With HISS, we obtain for substitutional nitrogen (N_O) near the interface in an amorphous HfO2-on-In3GaZn2O8 stack, both layers amorphous (6.4 Å deep in the a-In3GaZn2O8 layer measured from interface 1, bonded to 1 Ga, 2 In and 1 Zn) (remark: one site in one model; a metastable level in HSE06; includes a wider rearrangement of the stack; not converged with the cell's size; its depth differs with its charge; the same calculation in HSE06 missed its lab check) a thermodynamic charge-state transition energy (+4/+3) measured from the valence band top of amorphous In3GaZn2O8 of 1.91 eV. With TASK, we obtain for nitrogen substituting for oxygen together with added hydrogen near the amorphous Al2O3/amorphous In3GaZn2O8 interface (distance from interface 1 into the amorphous In3GaZn2O8: 2.4 Å) (remark: one site in one model; a metastable level in HSE06; the glass itself may hold the carrier; includes a wider rearrangement of the stack; the same calculation in HSE06 missed its lab check) a thermodynamic charge-state transition energy (+3/+2) measured from the valence band top of amorphous In3GaZn2O8 of 1.25 eV.